{"formula": "low quartz (silicon(IV) oxide)", "case": "silicon self-interstitial, charge +3, spin 1/2, about C1 symmetry, nucleus: O with 2 Si at 1.60 to 1.62 Å, 3.28 Å from the atom with the most spin", "xc": "PBEsol on HSE06 geometries", "remark": "this charge is never the stable one", "isotropic ¹⁷O hyperfine coupling a [MHz]": -6.79, "axial ¹⁷O hyperfine coupling b (A∥ = a + 2b) [MHz]": -2.21, "quadrupole coupling eQVzz/h of ¹⁷O [MHz]": -4.92, "net spin on the atom (in its Voronoi cell) [electrons]": 0.020}